Calculated properties

According to RPBE//r2SCAN+rVV10, the reaction Sn* + 4 F* + HNMe2(g) → Sn vacancy + SnF3(NMe2)(g) + HF(g) at a top Sn atom (originally bonded to 5 O and 1 F) on fluorinated rutile SnO2(110), with 9.3 F per nm² (1.29 nm² cell) (remark: r2SCAN+rVV10 missed its lab check on which materials etch; sensitive to the slab's thickness) has an overall reaction energy per atom removed of 3.06 eV.
According to HSE06-D3(BJ)//r2SCAN+rVV10, the reaction Cd* + 2 F* + 2 H2(g) → Cd vacancy + CdH2(g) + 2 HF(g) at a top Cd atom (originally bonded to 7 F) on CdF2 surface with (111) orientation (1.50 nm^2 surface supercell) (remark: r2SCAN+rVV10 missed its lab check on which materials etch) has an overall reaction energy per atom removed of 4.36 eV.
According to HSE06-D3(BJ)//r2SCAN+rVV10, the reaction Zr* + 4 F* + 3 SiH4(g) → ZrH3F(g) + 3 SiH3F(g) at the added Zr atom (originally bonded to 6 F) on β-ZrF4(100) with one added ZrF4 unit (1.54 nm^2 surface supercell) (remark: r2SCAN+rVV10 missed its lab check on which materials etch) has an overall reaction energy per atom removed of 5.19 eV.
At the rev-vdW-DF2//r2SCAN+rVV10 level, the etch reaction ZrO2(s) + 4 CH3COOH(g) → Zr(CH3COO)4(g) + 2 H2O(g) of bulk crystalline ZrO2 in P21/c (remark: only r2SCAN+rVV10 has a lab check's verdict) shows an overall reaction energy per atom removed of 0.27 eV.
At the RPBE//r2SCAN+rVV10 level, the etch reaction SrF2(s) + en(g) → SrF2(en)(g) (en = ethylenediamine) of bulk crystalline SrF2 in Fm-3m (remark: only r2SCAN+rVV10 has a lab check's verdict) shows an overall reaction energy per atom removed of 2.23 eV.
At the RPBE//r2SCAN+rVV10 level, the etch reaction 1/2 Cu2O(s) + HCl(g) + NH3(g) → CuCl(NH3)(g) + 0.5 H2O(g) of bulk crystalline Cu2O in Pn-3m (remark: only r2SCAN+rVV10 has a lab check's verdict) shows an overall reaction energy per atom removed of -0.75 eV.
At the r2SCAN+rVV10 level, the reaction La* + 3 Cl* + 2 CH3OH(g) → La vacancy + LaCl(OCH3)2(g) + 2 HCl(g) at a top La atom (originally bonded to 8 Cl) on LaCl3(10-10) (1.96 nm² cell) (remark: this method missed its lab check on which materials etch) shows an overall reaction energy per atom removed of 5.97 eV.
According to ωB97M-V//r2SCAN+rVV10, the reaction Mg* + 2 F* + H2O(g) → Mg vacancy + MgF(OH)(g) + HF(g) at a top Mg atom (originally bonded to 5 F) on MgF2(110) (1.58 nm² cell) (remark: r2SCAN+rVV10 missed its lab check on which materials etch) has an overall reaction energy per atom removed of 6.60 eV.